Within r2SCAN meta-GGA, a (100) slab of gallium titanium nitride (GaTi6N3) (P2_1/m) is found to have a surface formation energy of 1.90 J/m2.